Computed values

r2SCAN gives CoNiSi [Pnma] a n(Co 3d) per atom summed over filled states of 8.0, a barycentre of the filled part of the Co 3d band referenced to the Fermi energy of -2.08 eV, a n(Ni 3d) per atom summed over filled states of 8.9, a barycentre of the filled part of the Ni 3d band referenced to the Fermi energy of -2.43 eV, a n(Si 3p) per atom summed over filled states of 3.0 and a barycentre of the filled part of the Si 3p band referenced to the Fermi energy of -4.96 eV. r2SCAN gives HfZr₂In [P4/mmm] a n(Hf 5d) per atom summed over filled states of 2.9, a barycentre of the filled part of the Hf 5d band referenced to the Fermi energy of -1.48 eV, a n(Zr 4d) per atom summed over filled states of 3.1, a barycentre of the filled part of the Zr 4d band referenced to the Fermi energy of -1.45 eV, a n(In 5s) per atom summed over filled states of 1.1 and a barycentre of the filled part of the In 5s band referenced to the Fermi energy of -6.04 eV. r2SCAN gives ScHf₅Ir₆ [Immm] a n(Sc 3d) per atom summed over filled states of 1.9, a barycentre of the filled part of the Sc 3d band referenced to the Fermi energy of -2.70 eV, a n(Hf 5d) per atom summed over filled states of 3.0, a barycentre of the filled part of the Hf 5d band referenced to the Fermi energy of -3.59 eV, a n(Ir 5d) per atom summed over filled states of 7.9 and a barycentre of the filled part of the Ir 5d band referenced to the Fermi energy of -3.56 eV. r²SCAN+rVV10 gives C₂₈H₂₂CuF₁₂N₈OP₂ [C2] a n(O 2p) per atom summed over filled states of 5.1, an occupied O 2p band centre relative to the VBM of -4.87 eV, a n(N 2p) per atom summed over filled states of 3.3, an occupied N 2p band centre relative to the VBM of -4.51 eV, a n(H 1s) per atom summed over filled states of 0.6 and an occupied H 1s band centre relative to the VBM of -6.25 eV. r2SCAN gives GdMoB₄ [Pbam] a n(B 2p) per atom summed over filled states of 2.4 and an occupied B 2p band centre relative to the VBM of -4.25 eV. r2SCAN predicts that Ba₈ZrTi₇O₂₄ [I4mm] has a n(O 2p) per atom summed over filled states of 5.1 and an occupied O 2p band centre relative to the VBM of -2.10 eV. r2SCAN predicts that Zr₂Mn₂Sn [Cmmm] has a n(Sn 5p) per atom summed over filled states of 3.0 and a barycentre of the filled part of the Sn 5p band referenced to the Fermi energy of -3.15 eV. r2SCAN gives Sr₆CuAu₂ [Pnnm] a n(Cu 3d) per atom summed over filled states of 9.9, a barycentre of the filled part of the Cu 3d band referenced to the Fermi energy of -2.99 eV, a n(Au 5d) per atom summed over filled states of 9.9 and a barycentre of the filled part of the Au 5d band referenced to the Fermi energy of -4.92 eV. r²SCAN+U gives Ba₁₀NiTi₈NbO₃₀ [I4/mmm] a n(Nb 4d) per atom summed over filled states of 2.7, a barycentre of the filled part of the Nb 4d band referenced to the Fermi energy of -3.49 eV, a n(O 2p) per atom summed over filled states of 5.1 and a barycentre of the filled part of the O 2p band referenced to the Fermi energy of -2.00 eV. r2SCAN gives Sr₂Pd₆BiSb [C2/m] a n(Sb 5s) per atom summed over filled states of 1.5, a barycentre of the filled part of the Sb 5s band referenced to the Fermi energy of -10.32 eV, a n(Sb 5p) per atom summed over filled states of 3.7 and a barycentre of the filled part of the Sb 5p band referenced to the Fermi energy of -3.57 eV. r²SCAN+rVV10 gives C₅H₅O₄Cl [P1̄] a n(C 2p) per atom summed over filled states of 2.4, an occupied C 2p band centre relative to the VBM of -4.98 eV, a n(H 1s) per atom summed over filled states of 0.5, an occupied H 1s band centre relative to the VBM of -5.76 eV, a n(O 2p) per atom summed over filled states of 4.7 and an occupied O 2p band centre relative to the VBM of -3.66 eV. r2SCAN gives Pd₄CuIn [C2/m] a n(In 5p) per atom summed over filled states of 2.1 and a barycentre of the filled part of the In 5p band referenced to the Fermi energy of -3.71 eV. r²SCAN+rVV10 predicts that Tl3In4GaI8 [R-3m] has a n(Tl 6s) per atom summed over filled states of 2.0, an occupied Tl 6s band centre relative to the VBM of -4.85 eV, a n(Tl 6p) per atom summed over filled states of 1.0, a n(In 5s) per atom summed over filled states of 1.9, an occupied In 5s band centre relative to the VBM of -3.18 eV and a n(In 5p) per atom summed over filled states of 1.0. r2SCAN gives Zr₄BiAsP₂ [P6̄m2] a n(As 4s) per atom summed over filled states of 1.6, a barycentre of the filled part of the As 4s band referenced to the Fermi energy of -11.15 eV, a n(As 4p) per atom summed over filled states of 3.8, a barycentre of the filled part of the As 4p band referenced to the Fermi energy of -3.15 eV, a n(P 3p) per atom summed over filled states of 3.7 and a barycentre of the filled part of the P 3p band referenced to the Fermi energy of -4.13 eV. r²SCAN+rVV10 predicts that Ba₃AuN [P2₁/m] has a n(Ba 5p) per atom summed over filled states of 6.0, a barycentre of the filled part of the Ba 5p band referenced to the Fermi energy of -13.84 eV, a n(Au 5d) per atom summed over filled states of 9.9, a barycentre of the filled part of the Au 5d band referenced to the Fermi energy of -4.52 eV, a n(N 2p) per atom summed over filled states of 4.7 and a barycentre of the filled part of the N 2p band referenced to the Fermi energy of -1.76 eV. r2SCAN gives SrCaCu2Sb2 [P-3m1] a n(Cu 3d) per atom summed over filled states of 9.8, a barycentre of the filled part of the Cu 3d band referenced to the Fermi energy of -3.49 eV, a n(Sb 5s) per atom summed over filled states of 1.7, a barycentre of the filled part of the Sb 5s band referenced to the Fermi energy of -10.21 eV, a n(Sb 5p) per atom summed over filled states of 4.7 and a barycentre of the filled part of the Sb 5p band referenced to the Fermi energy of -3.20 eV.